First-principles data

| compound | system | method | remark | result |
|---|---|---|---|---|
| amorphous Si3N4 with 4.3 NH2 and 4.3 NH per nm² | reaction N-H* + MoO2Cl2 → N-MoO2Cl* + HCl at a full inhibitor layer of octylphosphonic acid (bound by OctPO3H2 + NH2* → PC8H18O3* + NH3; 4.3 per nm²), 1.16 nm² cell, gas at 10 Pa | transition-state theory on rev-vdW-DF2//r2SCAN+rVV10 | not checked against measurements; from a constrained structure, not a true saddle; its edge-sharing tetrahedra may be unusually reactive; one patch of a glass that a learned potential made; other bonds change too; the slab has a lower form; the true top may be higher; with estimated vibrations | Arrhenius activation energy of the reaction from the adsorbed state (400 °C) 1.93 eV; log10 of the rate constant of the reaction from the adsorbed state in s⁻¹ (400 °C) -2.1; log10 of the reaction probability per collision (400 °C) -17.5 |
| amorphous WO3 with 4.1 OH per nm² (a model of tungsten's native oxide) | MoCl5 adsorbed on a full inhibitor layer of ethanol (bound by EtOH + OH* → C2H5O* + H2O; 3.4 per nm²), 1.46 nm² cell, gas at 10 Pa | transition-state theory on rev-vdW-DF2//r2SCAN+rVV10 | not checked against measurements; one patch of a glass that a learned potential made; with estimated vibrations | log10 of the equilibrium fractional coverage by the intact molecule, ignoring reactions (400 °C) -7.5 |
| a-SiO<sub>2</sub> (4.1 OH/nm²) | MoO2Cl2 adsorbed on a full inhibitor layer of phenol (bound by phenol + OH* → C6H5O* + H2O; 4.1 per nm²), less one molecule per cell,, 1.45 nm² periodic slab model | optB88-vdW//r2SCAN+rVV10 | not checked against measurements; one patch of a glass that a learned potential made; the slab has a lower form | molecular adsorption energy (negative if bound) -0.66 eV |
| clean tungsten (110) surface | reaction Ru(tmm)(CO)3 → C7H5O3Ru* + H* (by C-H scission; Ru(tmm)(CO)3 = tricarbonyl(trimethylenemethane)ruthenium) at a full inhibitor layer of aniline (bound by aniline → C6H6N* + ½ H2; 2.7 per nm²), 1.48 nm² supercell, gas pressure 10 Pa | transition-state theory on r2SCAN+rVV10 | not checked against measurements; an unconfirmed saddle; assumes that the H is carried off; with estimated vibrations | log10 of the net rate per site in s⁻¹, ignoring competing reactions (150 °C) -9.8; log10 of the net rate per site in s⁻¹, ignoring competing reactions (250 °C) -8.5; log10 of the net rate per site in s⁻¹, ignoring competing reactions (350 °C) -7.7 |
| clean copper (111) surface | reaction Al(iBu)3 → AlC8H18* + C4H8* + H* (in which further bonds part too; Al(iBu)3 = triisobutylaluminium), 1.48 nm² periodic slab model | rev-vdW-DF2//r2SCAN+rVV10 | not checked against measurements; other bonds change too | reaction energy (from the separated reactants to the adsorbed products, with the surface annealed) -1.48 eV |
| bare amorphous HfO2 | HfCl4 adsorbed on a full inhibitor layer of aniline (bound by aniline → C6H6N* + H*; 1.7 per nm²), less one molecule per cell,, 1.19 nm² cell | transition-state theory on HSE06-D3(BJ)//r2SCAN+rVV10 | not checked against measurements; one patch of a glass that a learned potential made; the reference layer relaxed to a lower form; with estimated vibrations | Arrhenius activation energy of molecular desorption (250 °C) 3.19 eV; log10 of the rate constant of molecular desorption in s⁻¹ (150 °C) -20.9; log10 of the rate constant of molecular desorption in s⁻¹ (250 °C) -13.6; log10 of the rate constant of molecular desorption in s⁻¹ (350 °C) -8.7 |
| clean ruthenium (0001) surface | tetrakis(dimethylamido)hafnium adsorbed on a full inhibitor layer of octylphosphonic acid (bound by OctPO3H2 → PC8H18O3* + ½ H2; 5.7 per nm²), less one molecule per cell,, 1.57 nm² periodic slab model | transition-state theory on r2SCAN+rVV10 | not checked against measurements; the reference layer relaxed to a lower form; with estimated vibrations | log10 of the rate constant of molecular desorption in s⁻¹ (150 °C) 11.6 |
| clean C54-TiSi<sub>2</sub>(001) surface | reaction [C4H9S]* + Hf(NMe2)4 → NMe2* + [C4H9S]Hf(NMe2)3 (Hf(NMe2)4 = tetrakis(dimethylamido)hafnium) at a full inhibitor layer of butanethiol (bound by BuSH → C4H9S* + H*; 5.1 per nm²), less one molecule per cell,, 1.57 nm² supercell, gas pressure 10 Pa | transition-state theory on optB88-vdW//r2SCAN+rVV10 | not checked against measurements; from a constrained structure, not a true saddle; the slab has a lower form; the true top may be higher; with estimated vibrations | log10 of the rate constant of the reaction from the adsorbed state in s⁻¹ (250 °C) -15.0; log10 of the reaction probability per collision (250 °C) -25.4 |
| hydroxylated wurtzite ZnO(0001), with 5.6 bridging OH per nm² | reaction MoCl5 → MoCl4* + Cl* at a full inhibitor layer of aniline (bound by aniline + OH* → C6H6N* + H2O; 4.9 per nm²), less one molecule per cell,, 1.44 nm² cell, gas at 10 Pa | transition-state theory on r2SCAN+rVV10 | not checked against measurements; from a constrained structure, not a true saddle; in the adsorbed product the ligand only bridges to the surface; other bonds change too; the adsorbed precursor is ionized, so this holds only at about one per cell; the inhibitors move aside, over an unknown barrier; the polar slab has an unscreened field; the product can fall back, so it assumes a further step that takes 1 s; the top may be a constrained point on the way into the layer; the top of the way in, as none of the reaction's own was located; with estimated vibrations | log10 of the net rate per site in s⁻¹, ignoring competing reactions (250 °C) -2.2; log10 of the net rate per site in s⁻¹, ignoring competing reactions (400 °C) -5.0; log10 of the net rate per site in s⁻¹, ignoring competing reactions (550 °C) -6.7 |
| hydroxylated monoclinic ZrO2(-111), with 4.5 bridging OH per nm², carrying the product of O-H* + MoCp2H2 → O-MoH2(C5H5)* + CpH | H2 adsorbed, 1.33 nm² cell | transition-state theory on r2SCAN+rVV10 | not checked against measurements | log10 of the rate constant of molecular desorption in s⁻¹ (150 °C) 12.9; log10 of the rate constant of molecular desorption in s⁻¹ (450 °C) 13.2 |
| a-Al<sub>2</sub>O<sub>3</sub>/O-Co(C<sub>5</sub>H<sub>5</sub>)* with 7.2 OH nm⁻², formed via O-H* + CoCp2 → O-Co(C<sub>5</sub>H<sub>5</sub>)* + CpH | H2 adsorbed, 1.11 nm² periodic slab model | r2SCAN+rVV10 | not checked against measurements; includes a rearrangement of the surface; its electronic state is in doubt; one patch of a glass that a learned potential made; the precursor's own reaction is doubtful; the slab has a lower form | molecular adsorption energy (negative if bound) -0.20 eV |
| clean molybdenum (110) surface | reaction CH3O3S* → CH3O2S* + O* at a full inhibitor layer of methanesulfonic acid (bound by MeSO3H → CH3SO3* + ½ H2; 5.9 per nm²), 1.54 nm² periodic slab model | RPBE//r2SCAN+rVV10 | r2SCAN+rVV10 missed its lab check on layers' densities and losses | activation barrier 1.15 eV |
| Si(100)-(2×1), with one H on each dimer atom | reaction Si-H* + Hf(OiPr)4 → Si-Hf(OiPr)3* + iPrOH (Hf(OiPr)4 = tetraisopropoxohafnium), 2.36 nm² cell, gas at 10 Pa | transition-state theory on optB88-vdW//r2SCAN+rVV10 | r2SCAN+rVV10 missed its lab check on sticking probabilities; with estimated vibrations | log10 of the net rate per site in s⁻¹, ignoring competing reactions (150 °C) -6.2; log10 of the net rate per site in s⁻¹, ignoring competing reactions (250 °C) -5.4; log10 of the net rate per site in s⁻¹, ignoring competing reactions (350 °C) -4.9; log10 of the net rate per site in s⁻¹, ignoring competing reactions (450 °C) -4.6 |
| bare TiN(100) | bis(N,N'-diisopropylacetamidinato)cobalt adsorbed, 1.78 nm² cell | r2SCAN+rVV10 | not checked against measurements; the adsorbed molecule has a nearly broken bond | molecular adsorption energy (negative if bound) -2.99 eV |
| Ge(100)-(2×1):H with one H per dimer atom | bis(ethylcyclopentadienyl)ruthenium adsorbed, 1.28 nm² periodic slab model | HSE06-D3(BJ)//r2SCAN+rVV10 | not checked against measurements | molecular adsorption energy (negative if bound) -0.85 eV |
| bare Co(0001) | reaction MoCl5 → MoCl4* + Cl* at a full inhibitor layer of butanethiol (bound by BuSH → C4H9S* + ½ H2; 6.1 per nm²), 1.47 nm² cell, gas at 10 Pa | transition-state theory on r2SCAN+rVV10 | not checked against measurements; a surface atom is drawn up, over an unknown barrier; from a constrained structure, not a true saddle; the adsorbed precursor is ionized, so this holds only at about one per cell; the final products' energy is unknown; with estimated vibrations | log10 of the net rate per site in s⁻¹, ignoring competing reactions (250 °C) -15.0; log10 of the net rate per site in s⁻¹, ignoring competing reactions (400 °C) -11.9; log10 of the net rate per site in s⁻¹, ignoring competing reactions (550 °C) -9.8 |
| native oxide of molybdenum, modeled as amorphous MoO<sub>3</sub> with 4.1 OH per nm² | reaction Mo(MeCp)(CO)2(NO) → Mo(CO)2(NO)* + MeCp* (Mo(MeCp)(CO)2(NO) = dicarbonyl(methylcyclopentadienyl)(nitrosyl)molybdenum), 1.46 nm² periodic slab model | optB88-vdW//r2SCAN+rVV10 | r2SCAN+rVV10 missed its lab check on barriers; a lower path may exist; a structure isn't fully relaxed; one patch of a glass that a learned potential made; the saddle may be that of another motion | activation barrier (from the adsorbed state) 2.22 eV; transition-state energy (relative to the separated reactants) 0.94 eV |
| clean Cu(111) against amorphous HfO<sub>2</sub> bearing 6.7 F/nm² | initial uptake of (cyclopentadienyl)tris(dimethylamido)hafnium with no inhibitor, partial pressure of the precursor: 10 Pa | transition-state theory on r2SCAN+rVV10 (no better than guessing on published processes) | this method missed its lab check on sticking probabilities; first steps on ideal surfaces, not a film's selectivity; one patch of a glass that a learned potential made; the slab has a lower form; this approach missed its lab check on selectivity; uptake on Cu(111) may be too high; uptake on fluorinated HfO2 may be too high | log10 of the uptake rate on Cu(111) over that on fluorinated HfO2 (150 °C) 0.0; log10 of the uptake rate on Cu(111) over that on fluorinated HfO2 (250 °C) -0.1 |